Simulation summary

wurtzite ZnO [P63mc], Si on Zn's site next to a vacancy of Zn, charge 0, C1 symmetry, local vibrational mode: the 5th highest of 5 found about its light atoms, mostly of atoms other than the defect's Si, in a phonon gap by r2SCAN (remark: its lab check passed, but had no case like this; further local modes may be missing) => isotope shift of the harmonic wavenumber (³⁰Si in place of ²⁸Si at the defect's Si) -0.7 cm-1
monoclinic gallium(III) oxide, Al–Si complex (Al_Ga–Si_Ga), charge +1, at a 6-fold site of Ga and a 4-fold site of Ga, Cs symmetry, local vibrational mode: the highest of 4, mainly a stretch of O-Si by r2SCAN (remark: its lab check passed, but had no case like this) => isotope shift of the harmonic wavenumber (³⁰Si in place of ²⁸Si at the defect's Si) -10.5 cm-1, isotope shift of the harmonic wavenumber (¹⁸O in place of ¹⁶O at an O 1.65 Å from the defect's Si) -17.8 cm-1
diamond-cubic germanium, B–N complex (B_Ge–N_Ge), at the measured lattice, charge 0, C3v symmetry, local vibrational mode: the highest of 3, 2-fold degenerate by r2SCAN => isotope shift of the harmonic wavenumber (¹⁰B in place of ¹¹B at the defect's B) 27.7 cm-1
4H-silicon carbide [P63mc, hexagonal], Cl–O complex (Cl_C–O_i), 4H polytype, charge +1, Cs symmetry, local vibrational mode: the only one, an asymmetric Si-O-Si stretch by r2SCAN (remark: the structure may be metastable in r2SCAN; may depend on the cell's size and k-points) => isotope shift of the harmonic wavenumber (¹⁸O in place of ¹⁶O at the defect's O) -42.5 cm-1
polar orthorhombic hafnia [Pca21, orthorhombic], N–Zr complex (N_O–Zr_Hf), charge +3, at a 3-fold site of O, C1 symmetry, local vibrational mode: the 2nd highest of 2, mainly a stretch of O-N by r2SCAN (remark: its lab check passed, but had no case like this; may lie within the host's longitudinal optical band) => isotope shift of the harmonic wavenumber (¹⁵N in place of ¹⁴N at the defect's N) -16.2 cm-1, isotope shift of the harmonic wavenumber (¹⁸O in place of ¹⁶O at an O 1.46 Å from the defect's N) -11.9 cm-1
zinc-blende gallium(III) phosphide [F-43m, cubic], N–Si complex (N_P–Si_Ga), charge -1, Cs symmetry, local vibrational mode: the 3rd highest of 8, in a phonon gap by r2SCAN (remark: its lab check passed, but had no case like this) => isotope shift of the harmonic wavenumber (³⁰Si in place of ²⁸Si at the defect's Si) -1.6 cm-1, isotope shift of the harmonic wavenumber (¹⁵N in place of ¹⁴N at the defect's N) -0.6 cm-1
ZB gallium(III) arsenide, C in an interstitial position (C_i), charge 0, Cs but nearly C2v symmetry, local vibrational mode: the highest of 2, mainly a stretch of As-C by r2SCAN (remark: the ground state's spin is unsure) => isotope shift of the harmonic wavenumber (¹³C in place of ¹²C at the defect's C) -27.2 cm-1
zinc-blende InP [F-43m], N on P's site next to a vacancy of P, charge +1, C1 symmetry, local vibrational mode: the highest of 3, mainly a stretch of In-N by r2SCAN (remark: the structure may be metastable in r2SCAN) => isotope shift of the harmonic wavenumber (¹⁵N in place of ¹⁴N at the defect's N) -15.5 cm-1
2H-tungsten diselenide [P63/mmc, hexagonal], N–Re complex (N_Se–Re_W), 2H polytype, at the measured lattice, charge 0, Cs symmetry, local vibrational mode: the highest of 4 by r2SCAN => isotope shift of the harmonic wavenumber (¹⁵N in place of ¹⁴N at the defect's N) -18.6 cm-1
bixbyite In2O3 [Ia-3], N on O's site next to W on In's site, charge +2, C1 symmetry, local vibrational mode: the 5th highest of 6, in a phonon gap by r2SCAN (remark: its lab check passed, but had no case like this) => isotope shift of the harmonic wavenumber (¹⁵N in place of ¹⁴N at the defect's N) -1.2 cm-1
cubic yttria, Ge–N complex (Ge_Y–N_O), charge +1, C1 symmetry, local vibrational mode: the highest of 4 by r2SCAN (remark: its lab check passed, but had no case like this) => isotope shift of the harmonic wavenumber (¹⁵N in place of ¹⁴N at the defect's N) -4.4 cm-1
MgO [Fm-3m], B on Mg's site next to a vacancy of O, charge 0, Cs symmetry, local vibrational mode: the 2nd highest of 2, an asymmetric O-B-O stretch by r2SCAN (remark: its lab check passed, but had no case like this; may lie within the host's longitudinal optical band) => isotope shift of the harmonic wavenumber (¹⁰B in place of ¹¹B at the defect's B) 17.2 cm-1